First-principles data

Formula; Space group; Theory; Hole mass (harmonic mean over directions) [m_e]
WMoS₂Se₂; P3m1; DFT-LDA; 0.712